r2SCAN+U predicts that spinel Mn3NiLi2O8 has a shear modulus of 75 GPa and a Young's modulus of 190 GPa.

PBEsol predicts that GaLi2Ge (space group P-3m1) has a shear modulus of 21 GPa and a Young's modulus of 54 GPa.

r2SCAN gives RuHoB2 (space group Pnma) a shear modulus of 118 GPa and a Young's modulus of 296 GPa.

r2SCAN+rVV10 gives α-Mo3Bi2O12 a shear modulus of 33 GPa and a Young's modulus of 84 GPa.

r2SCAN+U predicts that LiMgZnCoMn2O8 (space group P43) has a shear modulus of 73 GPa and a Young's modulus of 190 GPa.

r2SCAN+U predicts that Ba2LaWO6 (space group P21/c) has a shear modulus of 44 GPa and a Young's modulus of 118 GPa.

r2SCAN predicts that Fe2Pb2O5 (space group Pbcn) has a shear modulus of 11 GPa and a Young's modulus of 24 GPa.

r2SCAN gives Ti4AlN3 (space group P63/mmc) a shear modulus of 164 GPa and a Young's modulus of 391 GPa. Experimentally, Ti4AlN3 (P63/mmc) has a shear modulus of 127 GPa and a Young's modulus of 310 GPa.

r2SCAN gives MnV4Ta (space group F-43m) a shear modulus of 69 GPa and a Young's modulus of 182 GPa.

r2SCAN+rVV10 gives Sr2YPbN (space group P4/mmm) a shear modulus of 49 GPa and a Young's modulus of 116 GPa.

r2SCAN+U gives NiFeHTeO6 (space group P21) a shear modulus of 86 GPa and a Young's modulus of 219 GPa.

r2SCAN+U gives MoAlBeO4 (space group Pnma) a shear modulus of 120 GPa and a Young's modulus of 304 GPa.

r2SCAN gives HfAl2Sr2O7 (space group P-421m) a shear modulus of 33 GPa and a Young's modulus of 89 GPa.

r2SCAN gives MnHfB4 (space group Cmmm) a shear modulus of 208 GPa and a Young's modulus of 483 GPa.

r2SCAN gives Mo2ZnO7 (space group C2) a shear modulus of 30 GPa and a Young's modulus of 77 GPa.

r2SCAN predicts that Ti5Co2B12 (space group Immm) has a shear modulus of 246 GPa and a Young's modulus of 566 GPa.

r2SCAN+U gives Mg4CoFe10O20 (space group I41/a) a shear modulus of 74 GPa and a Young's modulus of 195 GPa.

r2SCAN predicts that Sc3Co3Ge2As (space group P-62m) has a shear modulus of 78 GPa and a Young's modulus of 194 GPa.

r2SCAN predicts that TiZrBa2O6 (space group Fm-3m) has a shear modulus of 108 GPa and a Young's modulus of 267 GPa.

r2SCAN predicts that MoTaC (space group C2/m) has a shear modulus of 152 GPa and a Young's modulus of 384 GPa.

r2SCAN gives Ir2Ba3O9 (space group R-3m) a shear modulus of 55 GPa and a Young's modulus of 140 GPa.

r2SCAN predicts that NaCl-type MgPo has a shear modulus of 29 GPa and a Young's modulus of 70 GPa.

r2SCAN predicts that SiBI7 (space group R3) has a shear modulus of 2 GPa and a Young's modulus of 5 GPa.

r2SCAN predicts that GaMn4V3 (space group P4/mmm) has a shear modulus of 82 GPa and a Young's modulus of 191 GPa.